DFT results

cubic Ni₃Al (space group Pm3̄m, no. 221), Pᵢ, energetically preferred site, P with 6 neighboring Ni, referenced to P2 gas
functional: RPBE on rescaled r2SCAN geometries
remark: not checked against measurements; run without spin, though r2SCAN would give the crystal moments
E_sol (no ZPE): -0.43 eV
energy of solution corrected for zero-point vibrations using r2SCAN frequencies: -0.36 eV